Simulation summary

B2GP-PLYP-D3(BJ)//ωB97X-D3(BJ) gives the gas-phase dissociative electron attachment e⁻ + AlCl2(dmae) → AlCl(dmae)⁻ + Cl (dmae: 2-dimethylaminoethoxo) (remark: not checked against measurements) a thermochemical threshold at 0 K of 4.44 eV.